r²SCAN-L predicts that Sc6Sn2N [P-3m1] has a DOS within ~0.2 eV of EF of 1.275 states/eV per atom.
PET-OMat-S (machine-learned potential) gives Zr2VRh [P4/mmm] (remark: without LO-TO splitting) a highest Γ-point phonon frequency of 215 cm-1.
LDA gives tetragonal Nb2MoCo [No. 123] (+2.4% axial strain in the [001] direction) a net magnetic moment μ of 0.00 Bohr magnetons per atom.
r²SCAN gives tetragonal W5Mo [No. 123] (constrained to the Nb5Mo lattice) a theoretical band-gap energy of 0.00 eV.
HSE06+BSE gives hexagonal In2GaAlO6 [No. 187] (20 GPa) a BSE refractive index at 589 nm of 1.917.
r²SCAN gives trigonal SrCaAu2Ga2 [No. 164] (remark: without LO-TO splitting) a highest Γ-point phonon frequency of 205 cm-1.
r²SCAN gives tetragonal TiPtRhZn [No. 119] (remark: doubtful) an ab-plane unscreened plasma frequency of 2.547 eV.
WC predicts that Ba2AgP [R3m] has a V/N of 36.6 Å³/atom.
PET-OMAD-S (machine-learned potential) predicts that tetragonal BeCdSn2P4 [No. 82] has a bulk modulus B of 69 GPa.
r²SCAN gives tetragonal Ta5NbC4 [No. 83] (6 GPa) a relative change in volume ΔV/V0 of -1.958 %.
r²SCAN predicts that cubic BaInO3 [No. 221] has a V/N of 15.0 Å³/atom.
SG4 gives orthorhombic Cd2Al [No. 65] a V/N of 19.8 Å³/atom.